Calculated properties

When the reaction SiBrCl2* → SiCl2* + Br* on Si-terminated C49-TiSi2(021) (axes a < c < b) is calculated with optB88-vdW//rev-vdW-DF2 (remark: not checked against measurements), the surface reaction energy ΔE, each adsorbate in its own cell is -0.60 eV.
We ran rev-vdW-DF2//r²SCAN+rVV10 on the reaction phenol → C6H5O* + H* (by C-H scission) on bare Mo(110) slab (A = 1.12 nm² per cell) (remark: not checked against measurements) and found that its ΔE, separated reactants → adsorbed products is -2.64 eV.
We ran RPBE//rev-vdW-DF2 on the elementary step SiH<sub>2</sub>Cl* + * → SiH<sub>2</sub>* + Cl* on Ru(0001) (remark: not checked against measurements) and found that its surface reaction energy ΔE, each adsorbate in its own cell is -0.24 eV.
We ran rev-vdW-DF2 on the reaction Ta((CH3)3CN)(N(CH3)2)* → Ta(N(CH3)2)* + (CH3)3CN* on N-terminated ε-TaN(10-11) (remark: this method puts whole depositions too far uphill) and found that its surface reaction energy ΔE, each adsorbate in its own cell is 0.23 eV.